FeOF (Amm2) was studied in r2SCAN+rVV10, where its formation energy from the elements equals -2.04 eV atom⁻¹.
BaMg2Ge2 (I4/mmm) was studied in r²SCAN, where its formation energy from the elements equals -0.56 eV atom⁻¹.
Sc3Pt5 (Cmmm) was studied in GGA-PBE, where its formation energy from the elements equals -1.13 eV atom⁻¹.
Within r²SCAN, La<sub>2</sub>Pt<sub>4</sub>InPb (P-3m1, No. 164) is found to have a formation energy from the elements of -0.93 eV atom⁻¹.
Mg<sub>2</sub>Cu<sub>3</sub>Al (R-3m, No. 166) was studied in r²SCAN, where its formation energy from the elements equals -0.23 eV atom⁻¹.
CdVF<sub>6</sub> (R-3, No. 148) was studied in r2SCAN+U, where its formation energy from the elements equals -2.83 eV atom⁻¹.
Within r²SCAN, Na<sub>2</sub>Rh<sub>9</sub>Tl<sub>2</sub>Pb<sub>6</sub> (P6/mmm, No. 191) is found to have a formation energy from the elements of -0.13 eV atom⁻¹.
V<sub>2</sub>Bi (I4/mmm, No. 139) was studied in r²SCAN, where its formation energy from the elements equals -0.04 eV atom⁻¹.
K<sub>3</sub>LaI<sub>3</sub>Br<sub>3</sub> (R3, No. 146) was studied in r2SCAN+rVV10, where its formation energy from the elements equals -1.88 eV atom⁻¹.
Within r²SCAN, LiMgOs<sub>2</sub>O<sub>8</sub> (Cmmm, No. 65) is found to have a formation energy from the elements of -1.53 eV atom⁻¹.
cubic perovskite CsHgF<sub>3</sub> was studied in HSEsol, where its formation energy from the elements equals -2.09 eV atom⁻¹.
Sr<sub>3</sub>LuTa<sub>7</sub>O<sub>22</sub> (P312, No. 149) was studied in r²SCAN, where its formation energy from the elements equals -3.28 eV atom⁻¹.
Li<sub>4</sub>TaO<sub>4</sub>F (C2/m, No. 12) was studied in r²SCAN, where its formation energy from the elements equals -2.75 eV atom⁻¹.
BaCmF<sub>6</sub> (C2, No. 5) was studied in r²SCAN, where its formation energy from the elements equals -3.76 eV atom⁻¹.
Within r²SCAN, CsGdPt<sub>4</sub>Ga<sub>2</sub> (P-6m2, No. 187) is found to have a formation energy from the elements of -0.73 eV atom⁻¹.
Within r2SCAN+rVV10, CdS<sub>2</sub>O<sub>7</sub> (C2/c, No. 15) is found to have a formation energy from the elements of -1.36 eV atom⁻¹.
Ba<sub>2</sub>NBr (R-3m, No. 166) was studied in GGA-PBE, where its formation energy from the elements equals -1.22 eV atom⁻¹.
NaNiMn<sub>2</sub>O<sub>6</sub> (C2/m, No. 12) was studied in r2SCAN+U, where its formation energy from the elements equals -1.70 eV atom⁻¹.
Pr<sub>2</sub>Ti<sub>2</sub>O<sub>3</sub>Se<sub>2</sub> (I4/mmm, No. 139) was studied in r²SCAN, where its formation energy from the elements equals -2.65 eV atom⁻¹.
Within r²SCAN, La<sub>2</sub>Ga<sub>3</sub>Si (P6/mmm, No. 191) is found to have a formation energy from the elements of -0.83 eV atom⁻¹.
GdB<sub>4</sub> (P4/mbm, No. 127) was studied in GGA-PBE, where its formation energy from the elements equals -0.60 eV atom⁻¹.
NaMn<sub>2</sub>CuAs<sub>2</sub> (Pmmn, No. 59) was studied in r²SCAN, where its formation energy from the elements equals -0.46 eV atom⁻¹.
KLi<sub>2</sub>As (Pmmn, No. 59) was studied in r²SCAN, where its formation energy from the elements equals -0.72 eV atom⁻¹.
Within r2SCAN+rVV10, NaPt<sub>2</sub>Be (P6<sub>3</sub>/mmc, No. 194) is found to have a formation energy from the elements of -0.14 eV atom⁻¹.
KCdBr<sub>3</sub> (R-3, No. 148) was studied in r2SCAN+rVV10, where its formation energy from the elements equals -1.39 eV atom⁻¹.
Within r²SCAN, Rb<sub>2</sub>KAgF<sub>6</sub> (P2<sub>1</sub>/c, No. 14) is found to have a formation energy from the elements of -2.34 eV atom⁻¹.
LiThGeF<sub>7</sub> (P1, No. 1) was studied in r²SCAN, where its formation energy from the elements equals -3.48 eV atom⁻¹.
Ra2LaSbO6 (Fm-3m) was studied in r²SCAN, where its formation energy from the elements equals -2.81 eV atom⁻¹.
Within GGA-PBE, CsZnInF<sub>6</sub> (Imma, No. 74) is found to have a formation energy from the elements of -2.55 eV atom⁻¹.
Within r2SCANh, LaRhO<sub>3</sub> (Pnma, No. 62) is found to have a formation energy from the elements of -2.44 eV atom⁻¹.
CsK<sub>2</sub>MnO<sub>4</sub> (I-42m, No. 121) was studied in r2SCAN+U, where its formation energy from the elements equals -1.78 eV atom⁻¹.
BaMnO2Cl (Cmcm) was studied in r2SCAN+U, where its formation energy from the elements equals -2.56 eV atom⁻¹.